Computed values

Al(N(CH$_{3}$)$_{2}$)2Cl* → Al(N(CH$_{3}$)$_{2}$)Cl* + N(CH$_{3}$)$_{2}$* on the Al-terminated NiAl(100) surface
functional: harmonic transition-state theory on rev-vdW-DF2
remark: this method missed its lab check on barriers
log10 k$_{f}$(200 °C) in s⁻¹: 5.2
log10 k$_{f}$(300 °C) in s⁻¹: 6.7
log10 k$_{f}$(400 °C) in s⁻¹: 7.8
log₁₀(k_−1/s⁻¹), reverse step, per site with θ = 1 for each reacting adsorbate, T = 300 °C: 6.1
log10 of the reaction probability per gas-surface collision at 300 °C: 0.0

the reaction Ru(Me-amd)2(CO)2* → Ru(CH3NC(CH3)NCH2)(Me-amd)(CO)2* + H* on Al/Ru-terminated RuAl(110), Me-amd: N,N'-dimethylacetamidinate
functional: harmonic transition-state theory on RPBE//rev-vdW-DF2
log10 k$_{f}$(200 °C) in s⁻¹: 10.1
log10 k$_{f}$(300 °C) in s⁻¹: 10.6
log10 k$_{f}$(400 °C) in s⁻¹: 11.0
log₁₀(k_−1/s⁻¹), reverse step, per site with θ = 1 for each reacting adsorbate, T = 300 °C: 0.6
log10 of the reaction probability per gas-surface collision at 300 °C: -9.4

reaction Ir(MeCp)(cod)* → Ir(cyclo[C(CH2)CHCHCHCH])(cod)* + H* on Ir(111) precovered with 5.6 CO per nm², 1.61 nm² cell, cod: 1,5-cyclooctadiene
functional: harmonic transition-state theory on rev-vdW-DF2
remark: this method missed its lab check on clean surfaces' barriers; may be too fast, as any rise to the separated fragments isn't counted
log10 k$_{f}$(200 °C) in s⁻¹: 6.6
log10 k$_{f}$(300 °C) in s⁻¹: 7.7
log10 k$_{f}$(400 °C) in s⁻¹: 8.5

reaction cyclo[C(CH3)(Si)CHCHCHCH]* → (MeCp)* + Si* on Si-terminated HfSi(210) (axes b < c < a)
functional: harmonic transition-state theory on optB88-vdW//rev-vdW-DF2
remark: the same calculation in rev-vdW-DF2 missed its lab check on barriers; the barrier may be too low, as DFT didn't follow the whole path
log10 k$_{f}$(200 °C) in s⁻¹: 10.3
log10 k$_{f}$(300 °C) in s⁻¹: 10.8
log10 k$_{f}$(400 °C) in s⁻¹: 11.1
log₁₀(k_−1/s⁻¹), reverse step, per site with θ = 1 for each reacting adsorbate, T = 300 °C: 2.5

surface reaction SiCl$_{2}$N(CH$_{3}$)$_{2}$_ads → N(CH$_{3}$)$_{2}$_ads + SiCl$_{2}$_ads at the Si/Ti-terminated (0001) surface of Ti$_{5}$Si$_{3}$
functional: harmonic transition-state theory on r²SCAN+rVV10//rev-vdW-DF2
remark: the same calculation in rev-vdW-DF2 missed its lab check on barriers; run without spin, with rev-vdW-DF2's change with spin added; the program warned about an electronic state
log10 k$_{f}$(200 °C) in s⁻¹: -2.5
log10 k$_{f}$(300 °C) in s⁻¹: 0.4
log10 k$_{f}$(400 °C) in s⁻¹: 2.4
log₁₀(k_−1/s⁻¹), reverse step, per site with θ = 1 for each reacting adsorbate, T = 300 °C: -1.8

transfer of the cyclo-C(CH$_{2}$)CHCHCHCHCH ligand from the Mo adatom of Mo(cyclo-C(CH$_{2}$)CHCHCHCHCH)* to the Mo(110) surface
functional: harmonic transition-state theory on RPBE//rev-vdW-DF2
remark: an adsorbate's ring lies on the surface, and has nearly left its metal
log10 k$_{f}$(200 °C) in s⁻¹: 6.3
log10 k$_{f}$(300 °C) in s⁻¹: 7.5
log10 k$_{f}$(400 °C) in s⁻¹: 8.3

reaction Ni(CH2CHCH2)(Cp)* → Ni(CH2CHCH)(Cp)* + H* on Ni/Si-terminated NiSi(111) precovered with 7.8 Ni per nm², 1.16 nm² cell
functional: harmonic transition-state theory on rev-vdW-DF2
remark: this method missed its lab check on clean surfaces' barriers; an adsorbed state may be short-lived; the barrier may be far too high, as the path may not begin at the reactant's lowest pose; may be too fast, as any rise to the separated fragments isn't counted
log10 k$_{f}$(200 °C) in s⁻¹: 3.7
log10 k$_{f}$(300 °C) in s⁻¹: 5.3
log10 k$_{f}$(400 °C) in s⁻¹: 6.5

reaction Co(CO)$_{3}$(NO)* → Co(CO)$_{3}$* + NO* on the Al/Co termination of CoAl(110) precovered by CH$_{3}$ at 4.4 per nm², 0.91 nm² cell
functional: harmonic transition-state theory on optB88-vdW//rev-vdW-DF2
remark: the same calculation in rev-vdW-DF2 missed its lab check on clean surfaces' barriers; the layer rearranges into a higher form than its reference, and a lower one may exist; the barrier may be too high, as the path starts above the reactants' lowest state; the saddle has no imaginary mode on a rigid slab; may be too fast, as any rise to the separated fragments isn't counted
log10 k$_{f}$(200 °C) in s⁻¹: 5.3
log10 k$_{f}$(300 °C) in s⁻¹: 6.6
log10 k$_{f}$(400 °C) in s⁻¹: 7.6

PF* → F* + P* on Si-terminated Mo$_{5}$Si$_{3}$(110)
functional: harmonic transition-state theory on rev-vdW-DF2
remark: this method missed its lab check on barriers
log10 k$_{f}$(200 °C) in s⁻¹: 10.5
log10 k$_{f}$(300 °C) in s⁻¹: 10.8
log10 k$_{f}$(400 °C) in s⁻¹: 11.0
log₁₀(k_−1/s⁻¹), reverse step, per site with θ = 1 for each reacting adsorbate, T = 300 °C: 1.7

the reaction SiH3N(CH3)2* → N(CH3)2* + SiH3* on Si-terminated CoSi2(111) precovered with 3.4 acac per nm², 1.49 nm² cell, acac: acetylacetonate
functional: harmonic transition-state theory on RPBE//rev-vdW-DF2
remark: the surface itself rearranges; the layer rearranges into a lower form than its reference; an adsorbed state may be short-lived; it may split as it lands; the layer has a lower arrangement that the search missed; counts from the reactant's rearranged layer; the top may be too high, as its layer is in a higher form than the reactant's; may be too fast, as any rise to the separated fragments isn't counted; the reactant is unbound in this method, so this means little
log10 k$_{f}$(200 °C) in s⁻¹: -30.0
log10 k$_{f}$(300 °C) in s⁻¹: -23.2
log10 k$_{f}$(400 °C) in s⁻¹: -18.4

dissociation step Rh(CH$_{2}$CHCH$_{2}$)(CO)$_{2}$(ad) → Rh(CO)$_{2}$(ad) + CH$_{2}$CHCH$_{2}$(ad) on Rh(111) precovered with 2.0 × 10¹⁴ CH$_{2}$CHCH$_{2}$/cm², 1.01 nm² cell
functional: harmonic transition-state theory on RPBE//rev-vdW-DF2
remark: the layer rearranges into a higher form than its reference, and a lower one may exist; DFT didn't follow the whole path; may be too fast, as any rise to the separated fragments isn't counted
log10 k$_{f}$(200 °C) in s⁻¹: -4.2
log10 k$_{f}$(300 °C) in s⁻¹: -1.3
log10 k$_{f}$(400 °C) in s⁻¹: 0.7
log10(reaction probability per collision from the gas) at 300 °C, site blocking by the layer ignored: -9.9

reaction Ru(cyclo[C(CH2CH3)CCHCHCH])(dmpd)* → Ru(dmpd)* + cyclo[C(CH2CH3)CCHCHCH]* on Ru(10-15), dmpd: 2,4-dimethylpentadienyl
functional: harmonic transition-state theory on rev-vdW-DF2
remark: this method missed its lab check on barriers; an adsorbate's ring lies on the surface, and has nearly left its metal
log10 k$_{f}$(200 °C) in s⁻¹: 3.3
log10 k$_{f}$(300 °C) in s⁻¹: 5.1
log10 k$_{f}$(400 °C) in s⁻¹: 6.4

AlHCl$_{2}$* → AlHCl* + Cl*, Al/Cu-terminated θ-CuAl$_{2}$(101)
functional: harmonic transition-state theory on optB88-vdW//rev-vdW-DF2
remark: the same calculation in rev-vdW-DF2 missed its lab check on barriers
log10 k$_{f}$(200 °C) in s⁻¹: 12.3
log10 k$_{f}$(300 °C) in s⁻¹: 12.5
log10 k$_{f}$(400 °C) in s⁻¹: 12.7
log₁₀(k_−1/s⁻¹), reverse step, per site with θ = 1 for each reacting adsorbate, T = 300 °C: 11.8
log10 of the reaction probability per gas-surface collision at 300 °C: 0.0

reaction Ti(C6H6)2* → Ti(C6H6)* + C6H6* on Si-terminated C54-TiSi2(111) precovered with 1.7 C6H6 per nm², 1.82 nm² cell
functional: harmonic transition-state theory on rev-vdW-DF2
remark: this method missed its lab check on clean surfaces' barriers; the path may rise further; only an estimate, as no saddle converged; may be too fast, as any rise to the separated fragments isn't counted
log10 k$_{f}$(200 °C) in s⁻¹: 4.0
log10 k$_{f}$(300 °C) in s⁻¹: 5.7
log10 k$_{f}$(400 °C) in s⁻¹: 6.9

reaction N2* → 2 N* on Al/Cu-terminated η2-CuAl(001) (axes b < c < a)
functional: harmonic transition-state theory on r²SCAN+rVV10//rev-vdW-DF2
remark: the same calculation in rev-vdW-DF2 missed its lab check on barriers
log10 k$_{f}$(200 °C) in s⁻¹: -6.4
log10 k$_{f}$(300 °C) in s⁻¹: -3.3
log10 k$_{f}$(400 °C) in s⁻¹: -1.1
log₁₀(k_−1/s⁻¹), reverse step, per site with θ = 1 for each reacting adsorbate, T = 300 °C: -9.4
log10 of the reaction probability per gas-surface collision at 300 °C: -16.4

reaction HfCp(NH)Cl3* → Hf(HCl)CpNCl2* on Hf/N-terminated HfN(100)
functional: harmonic transition-state theory on rev-vdW-DF2
remark: this method missed its lab check on barriers; probably too high; no saddle, and the path may rise further
log10 k$_{f}$(200 °C) in s⁻¹: -17.3
log10 k$_{f}$(300 °C) in s⁻¹: -11.6
log10 k$_{f}$(400 °C) in s⁻¹: -7.6